Calculated properties

With r2SCAN with HSE06 band edges, we obtain for V on Zr's site in BaZrN2 in P4/nmm (remark: further charges may be stable) an ε(+1/0) − Ev of 1.52 eV and an Ec − ε(+1/0) of 0.55 eV.
Calculations on a (100) slab of lanthanum sulfate (La2(SO4)3) in C2/c (top layer a half layer of O, then S) with r2SCAN yield a position of filled surface states above the valence band edge of 0.57 eV, a depth of empty surface states below the conduction band minimum of 0.11 eV and a directionally averaged tensile surface stress of 2.1 N/m.